{"compound": "tetragonal PtPb2", "space_group": "I4/mcm, #140", "system": "Pb-site Ag, substitution level 1/16", "method": "SevenNet-l3i5 (machine-learned potential)", "energy of substitution [eV]": 0.26}